## monoclinic HfO2, defect pair of a substitutional Ta impurity at the Hf site and a substitutional N impurity at the O site, O site with Hf coordination number 3 and average bond distance 2.08 Å, supercell moment 0 μB for charge +2, 1 μB for charge +1
DD-r2SCAN results
remark: one charge is never the lowest (negative U)
generalised configuration coordinate offset ΔQ between the +2 and +1 charge states: 6.30 amu^½ Å
largest atomic displacement between the +2 and +1 charge states: 0.98 angstrom